Calculated properties

1. Y-substituted m-phase ZrO2 (P21/c) with an Y cation fraction of 12.5% and a compensating O-vacancy fraction of 3.12%, clamped to the polar phase's (001) plane at -2% biaxial strain, in its own lowest orientation, one quasi-random Zr28Y4O62 cell: r2SCAN+rVV10 Q_Bader(Y), mean 2.24 e, Q_Bader(Zr), mean 2.67 e, Q_Bader(O), mean -1.35 e